Computed values

Calculations on tetragonal NdAuSb$_{2}$ (P4/nmm, no. 129) with r2SCAN+rVV10 yield a reflectance (λ = 450 nm) of 56 %, a reflectance (λ = 550 nm) of 55 %, a reflectance (λ = 633 nm) of 53 % and a reflectance (λ = 650 nm) of 52 %.
With r2SCAN meta-GGA, we obtain for Rh5Pt4 (I4/mmm) a reflectance (λ = 450 nm) of 75 %, a reflectance (λ = 550 nm) of 80 %, a reflectance (λ = 633 nm) of 80 % and a reflectance (λ = 650 nm) of 80 %.
Calculations on orthorhombic ScMg$_{5}$ (Cmmm, no. 65) with r2SCAN meta-GGA yield a reflectance (λ = 450 nm) of 67 %, a reflectance (λ = 550 nm) of 68 %, a reflectance (λ = 633 nm) of 67 % and a reflectance (λ = 650 nm) of 67 %.
Calculations on Y4RuIn2 (C2/m) with r2SCAN meta-GGA yield a reflectance (λ = 450 nm) of 50 %, a reflectance (λ = 550 nm) of 53 %, a reflectance (λ = 633 nm) of 53 % and a reflectance (λ = 650 nm) of 53 %.